Simulation summary

Q: What does r²SCAN give for a (10-10) film of PbSnS2 (about 8 Å thick ({211} on the underlying cubic axes), with Zn for the outermost Pb)?
A: The electron affinity (EA) is 4.10 eV.